Simulation summary

PBE gives Al substituting for Ge in CaGaGe (space group P63/mmc) (1 in 12) (remark: doubtful: it includes the strain energy of another functional's geometry) a substitution energy of 0.39 eV.